compound  system  functional  remark  Mo 3d5/2 core-level binding energy (CLBE, Fermi-level reference, aligned to one measured peak) [eV]  Mo 3d5/2 BE shift from the substrate signal [eV]
p(2×1)-O/Mo(110) (0.5 ML, threefold hollow)  surface Mo atom (bonded to H, O and 10 Mo; 1.1 Å below the adsorbate-free surface's top heavy atom) beside reacted acetylacetone (enol) (split into C5H7O2 (on Mo) and H (on Mo)), adsorption density 0.89 nm⁻²  PBEsol ΔSCF on r²SCAN+rVV10 geometries  its lab check passed, but had no case like this; other products may be lower  228.07  0.18